First-principles data

crystal & space group & system & functional & remark & result & experiment \\
\hline
AbA-BcB-AbA-BcB-AbA-BcB-stacked 6-layer WSe$_2$ & - & sites lettered from the bottom, anions in capitals & LDA & not checked against measurements & lattice constant a (taken from the isolated layer and kept fixed) 3.252 Å; electrostatic potential of the top vacuum region relative to the bottom one -67.8 mV; OOP 2D polarization (positive when pointing up) -0.600 pC/m & - \\
the aqueous equilibrium [Ba(H2O)9]²⁺ ⇌ [Ba(OH)(H2O)7]⁺ + H2O + H⁺ & - & - & PBE0-D3(BJ)/SMD//B3LYP-D4 with no outer waters and a literature proton hydration energy & the same calculation in ωB97M-V/SMD missed its lab check; the method's mean absolute error on like measurements is 4.1 log units & acid dissociation exponent at 25 °C 16.3 & - \\
amorphous In-Zn-O with In:Zn = 2:1 & - & O atom (bonded to 3 In and 1 Zn; 2.47 Å from the defect) at interstitial H (charge -1; as H on metal; nearest metals Zn at 1.7 Å, In at 2.0 Å, Zn at 2.7 Å, In at 2.8 Å and In at 3.2 Å) & r²SCAN & such values missed their lab check; a learned potential made the glass; usually not the lowest form at this charge & C_Q(¹⁷O) 2.82 MHz; EFG tensor asymmetry 0.73 & - \\
Cu(111) surface alloy with 25 at.% Pt in the outermost layer & - & - & r²SCAN+rVV10 & the added element's arrangement is assumed & electron work function 5.14 eV & - \\
oxygen vacancy containing a single hydrogen atom, low-density amorphous InGaZnO$_4$, 4.75 g/cc & - & mean over sites & r²SCAN & a learned potential made the glass; not checked against measurements; leaves out levels buried in the valence band, so may be too shallow; some of its traps are shallow in r2SCAN, and may ionise in a larger cell & filled KS defect level referenced to the conduction-band minimum, charge -1 -0.23 eV & - \\
amorphous InGaZnO_x (In/Ga/Zn molar ratio 2/1/3) & - & O atom (bonded to 2 In and 1 Ga; 2.68 Å from the defect) at interstitial H (charge -1; as a hydroxyl; nearest metals Zn at 2.4 Å, Zn at 2.6 Å, In at 2.7 Å, In at 2.7 Å and Zn at 2.8 Å) & HSE06 on r²SCAN geometries & such values missed their lab check; a learned potential made the glass; it may ionize in a larger cell; metals trap two of the electrons, and in HSE06 such forms are almost never as stable as charge +1; includes a lasting rearrangement of the glass & C_Q(¹⁷O) 4.72 MHz & - \\
Si(100)-(2×1), with one H on each dimer atom & - & reaction Si-H* + SiH3Cl → Si-SiH3* + HCl, 1.18 nm² cell & optB88-vdW//r²SCAN+rVV10 & r2SCAN+rVV10 missed its lab check on barriers & activation energy from the adsorbed state 1.76 eV; transition-state energy relative to the separated reactants 1.41 eV & - \\
the aqueous oxidation of the Ge-H bond of Ge(SiH3)F2-H (a cluster model of SiGe) by H2O2 & - & 3 further explicit waters, etchant at 1 mol/L, multistep oxidation & r²SCAN-D4/SMD//B3LYP-D4 & this method missed its lab check; ωB97M-V's barriers for Ge and SiGe are far above those from measured etch rates & effective activation Gibbs energy at 25 °C (maximum rise above the lowest preceding minimum, reactants included) 82.1 kJ mol⁻¹; per-bond log10 TST rate (rate in s⁻¹) for 1 M etchant at T = 25 °C -1.6 & - \\
amorphous InGaZnO_x (In/Ga/Zn molar ratio 4/2/3) & - & O atom (bonded to 2 Ga and 2 Zn; to 1 In, 2 Ga and 1 Zn without the defect; 3.34 Å from the defect) at an O vacancy holding one H (charge -1; as H on metal; the missing O was bonded to 1 In, 1 Ga and 1 Zn; nearest metals Zn at 1.8 Å, In at 1.8 Å, In at 2.8 Å, In at 2.9 Å and Ga at 3.1 Å) & HSE06 on r²SCAN geometries & such values missed their lab check; a learned potential made the glass; metals trap two of the electrons, and in HSE06 such forms are almost never as stable as charge +1 & C_Q(¹⁷O) -2.53 MHz & - \\
Sn adatom on free-standing 1H-MoS$_2$ monolayer with a θ = 21.8° 5-7 tilt GB featuring S-S bonds & - & - & RPBE on r²SCAN+rVV10 geometries & the same calculation in r2SCAN+rVV10 missed its lab check; the top is a crossing of two electronic states & energy at the penetration transition state, referenced to the free atom 0.23 eV; ΔE$_{TS}$ for passing through the sheet (ref. adatom on pristine sheet) 0.86 eV & - \\
the aqueous cleavage of the Si-H bond of Si(SiH3)(NH2)(OH)-H (a cluster model of silicon with nitrogen) by HF2⁻ & - & 3 further explicit waters, etchant at 1 mol/L, associative path & r²SCAN-D4/SMD//B3LYP-D4 & this method missed its lab check & reactant-complex free energy at 25 °C, referenced to the free reactants 14.8 kJ mol⁻¹; first transition-state free energy referenced to the reactants at infinite separation (silicon–fluorine bond formation, 25 °C) 29.5 kJ mol⁻¹; free-energy difference at 25 °C (first intermediate, an adduct, minus separated reactants) -30.9 kJ mol⁻¹; Gibbs energy change from the separated reactants to transition state 2 (formation of the Si–O bond accompanied by hydrogen transfer) at 25 °C 45.5 kJ mol⁻¹; Gibbs free energy of the second intermediate (adduct) relative to the separated reactants at 25 °C 5.8 kJ mol⁻¹; Gibbs energy of the third transition state relative to the separated reactants (Si-H breaks and H transfer, 25 °C) 22.4 kJ/mol & - \\
SiCl on Ni/Si-terminated NiSi(111) with 3.5 preadsorbed Cl atoms/nm² & - & 1.16 nm² cell & rev-vdW-DF2 & - & shortest Si(adsorbate)–Si(surface) bond length 2.37 Å; shortest Si–Ni bond length between adsorbate and surface 2.40 Å; r(Si–Cl) within the adsorbate 2.05 Å & - \\
dried a-SiO$_2$ with strained, exposed Si sites and 1.4 free OH/nm² & - & PCl3 adsorbed, 1.45 nm² cell & transition-state theory on HSE06-D3(BJ)//r²SCAN+rVV10 & not checked against measurements; one patch of a glass that a learned potential made; the slab has a lower form & Arrhenius activation energy for molecular desorption (250 °C) 0.61 eV; lg(k$_{des}$/s⁻¹), molecular desorption, T = 150 °C 8.7; lg(k$_{des}$/s⁻¹), molecular desorption, T = 250 °C 10.1; lg(k$_{des}$/s⁻¹), molecular desorption, T = 350 °C 11.1; lg(k$_{des}$/s⁻¹), molecular desorption, T = 450 °C 11.7 & - \\
isolated F⁰–Te⁰ atom pair & - & lowest electronic state found, relative to the separate atoms & scalar-relativistic CCSD(T) & not checked against measurements & interatomic potential energy U(r) at r = 1.8 Å -3.359 eV & - \\
the gas-phase dissociative ionization e⁻ + disilazane → NSi2H6⁺ (rearranged) + H + 2 e⁻ & - & - & CCSD(T)//ωB97X-D3(BJ) & not checked against measurements & 0 K thermochemical threshold energy 10.46 eV & - \\
an isolated pair of neutral Sr and Cd atoms & - & lowest electronic state found, classical scattering by the repulsive part of the potential, Sr striking Cd at rest, by laboratory energy & scalar-relativistic r²SCAN & not checked against measurements & nuclear contribution to the stopping cross section at 178 eV 442 eV Å²; nuclear contribution to the stopping cross section at 534 eV 829 eV Å²; nuclear contribution to the stopping cross section at 1779 eV 1570 eV Å²; nuclear contribution to the stopping cross section at 5338 eV 2470 eV Å² & - \\
a-HfO$_2$ slab with 6.7 surface OH per nm² & - & dichlorobis(cyclopentadienyl)hafnium adsorbed on a full inhibitor layer of acetylacetone (enol) (bound by Hacac + OH* → C5H7O2* + H2O; 3.3 per nm²), 1.19 nm² cell & transition-state theory on HSE06-D3(BJ)//r²SCAN+rVV10 & not checked against measurements; one patch of a glass that a learned potential made; with estimated vibrations & Arrhenius activation energy for molecular desorption (250 °C) 0.70 eV; lg(k$_{des}$/s⁻¹), molecular desorption, T = 150 °C 9.3; lg(k$_{des}$/s⁻¹), molecular desorption, T = 250 °C 10.9; lg(k$_{des}$/s⁻¹), molecular desorption, T = 350 °C 12.0 & - \\
AlRu & No. 221 & F bound to the Al vacancy, F next to 2 Al and 2 Ru, one Ru atom moved from its own site to a site of Al, including the vacancy's formation, F taken from F2 gas, removed Al referred to the pure element & r²SCAN+rVV10 on rescaled r²SCAN geometries & not checked against measurements & solution energy E$_{sol}$ excluding zero-point energy 1.65 eV; heat of solution with the ZPE correction calculated in r2SCAN 1.66 eV & - \\
alpha-Al$_2$O$_3$ & - & P substituting for Al, in its lowest form at each charge & DD-r²SCAN & the supercell may bias an open shell's anisotropy; not checked against measurements & strain derivative of the defect formation energy, dE_f/dε, for biaxial tension in the (001) plane, q = -1, E$_F$ at the VBM -400 meV/%; linear coefficient of E$_f$(ε) for uniaxial stress in the [100] direction, ε > 0 in tension, charge state -1, ε$_F$ at the VBM -141 meV/% & - \\
rock-salt CTa & - & - & PBEsol & - & lattice parameter along the a axis 4.439 Å & a = 4.454 Å (cubic) \\
gaseous Rh(NH3) & - & name: amminerhodium & PBE0-D3(BJ)//ωB97X-D3(BJ) & not checked against measurements; more diffuse functions might bind the anion more; the ion is at best metastable; a dipole-bound anion wouldn't show in this basis & EA_adiab 0.31 eV & - \\
amorphous In-Ga oxide (In:Ga = 3:1) & - & In atom (bonded to 6 O; 3.47 Å from the defect) at interstitial H (charge -1; as H on metal; nearest metals Ga at 1.7 Å, In at 1.7 Å, Ga at 2.6 Å, In at 2.9 Å and In at 3.4 Å) & r²SCAN & such values missed their lab check, which had only other elements; a learned potential made the glass; usually not the lowest form at this charge; includes a lasting rearrangement of the glass; the sign means little, as η is near 1 & ¹¹⁵In quadrupolar coupling constant C_Q 225 MHz; EFG tensor asymmetry 0.98 & - \\
5-layer stack of BN in Ab Bc Cb Ac Cb stacking & - & sites lettered from the bottom, anions in capitals & HSE06-D3(BJ) on r²SCAN+rVV10 geometries & not checked against measurements & electrostatic potential of the top vacuum region relative to the bottom one 109.2 mV; OOP 2D polarization (positive when pointing up) 0.967 pC/m & - \\
gas-phase reaction MoOBr → MoO + Br & - & - & optB88-vdW//PBE0-D3(BJ) & not checked against measurements & ΔH_298K of reaction 404.6 kJ mol⁻¹ & - \\